Simulation summary

Crystal	Theory	Result
Ge5 film terminated by hydrogen on one side and hydrogen on the other with 5×10¹² excess electrons per cm²	r²SCAN	ΔE_g (Stark) -57 meV
F|Ge2|CN at −1.5% strain with 19×10¹² electrons per cm²	Quantum ESPRESSO (PBE, charged gate)	ΔE_g (Stark) 10 meV; t_CET 1.86 nm
CN|Si1Ge1|H at +0.15% strain with 17×10¹² electrons per cm²	VASP (PBE, rigid bands)	ΔE_g (Stark) -31 meV; gate bias (V_G) -1.55 V; t_CET 1.73 nm
Br|Si5|CCH at +2.1% strain with 16×10¹² holes per cm²	r²SCAN	ΔE_g (Stark) -48 meV; gate bias (V_G) -2.16 V; t_CET 1.42 nm
H|Ge2|CH3 at +0.8% strain with 6×10¹² holes per cm²	our DFT code (LDA, rigid bands)	ΔE_g (Stark) -18 meV
F|Ge2|F with 15×10¹² electrons per cm²	Quantum ESPRESSO (PBE, charged gate)	ΔE_g (Stark) -9 meV
H|Ge2|Br at +0.18% strain with 20.4×10¹² electrons per cm²	r²SCAN	ΔE_g (Stark) -47 meV; gate bias (V_G) 2.76 V; t_CET 1.89 nm
H|Ge1Si1|H at −2% strain with 5×10¹² electrons per cm²	our DFT code (LDA, rigid bands)	ΔE_g (Stark) 52 meV
H|Si3|Cl at +1% strain with 16×10¹² electrons per cm²	VASP (PBE, rigid bands)	ΔE_g (Stark) -50 meV; gate bias (V_G) 2.11 V; t_CET 1.73 nm
Cl|Si1Ge4Si1|NC at +0.5% strain with 10.5×10¹² holes per cm²	VASP (PBE, rigid bands)	ΔE_g (Stark) -30 meV; gate bias (V_G) -1.43 V; t_CET 1.71 nm
H|Si5|H at −0.7% strain with 8×10¹² holes per cm²	VASP (PBE, rigid bands)	ΔE_g (Stark) -49 meV
H|Si5|H at −1.2% strain with 8×10¹² holes per cm²	r²SCAN	ΔE_g (Stark) -57 meV
1.5% compressively strained H–Si5–Br film with a sheet hole concentration of 20×10¹² cm⁻²	VASP (PBE, rigid bands)	ΔE_g (Stark) -123 meV; t_CET 1.82 nm
H/Si1Ge2Si1/CH3 under 3% compressive strain at a hole density of 1.65×10¹³ cm⁻²	r²SCAN	ΔE_g (Stark) -34 meV
H|Si2|H at +3% strain with 14.5×10¹² holes per cm²	VASP (PBE, rigid bands)	ΔE_g (Stark) -6 meV; gate bias (V_G) -1.65 V; t_CET 1.71 nm
CCH|Si1Ge3Si1|Br at +2.1% strain with 4×10¹² holes per cm²	our DFT code (LDA, rigid bands)	ΔE_g (Stark) -40 meV; gate bias (V_G) 0.842 V; t_CET 2.23 nm
Br/Ge2Si4/CH3 slab with electron doping of 12×10¹² cm⁻²	our DFT code (LDA, charged gate)	ΔE_g (Stark) 185 meV; t_CET 1.58 nm
Br|Si2|Cl at −0.7% strain with 8.5×10¹² electrons per cm²	our DFT code (LDA, rigid bands)	ΔE_g (Stark) 3 meV; gate bias (V_G) 0.601 V; t_CET 1.45 nm
H|Si3|Br at −2% strain with 5×10¹² electrons per cm²	VASP (PBE, rigid bands)	ΔE_g (Stark) -57 meV
Br|Si1Ge3Si1|Cl at +1.5% strain with 15×10¹² electrons per cm²	VASP (PBE, rigid bands)	ΔE_g (Stark) -23 meV; gate bias (V_G) 1.17 V; t_CET 1.62 nm
H/Si6/Cl under 1% tensile strain at a hole density of 1.25×10¹³ cm⁻²	VASP (PBE, rigid bands)	ΔE_g (Stark) -152 meV
Br|Ge4Si2|Br at −3% strain with 12×10¹² electrons per cm²	our DFT code (LDA, charged gate)	ΔE_g (Stark) 182 meV; t_CET 1.62 nm
Cl|Si3|H at +2.2% strain with 16×10¹² electrons per cm²	VASP (PBE, rigid bands)	ΔE_g (Stark) 23 meV; t_CET 1.58 nm
Br|Ge2|H at +0.27% strain with 19.35×10¹² holes per cm²	our DFT code (LDA, charged gate)	ΔE_g (Stark) 28 meV; t_CET 1.38 nm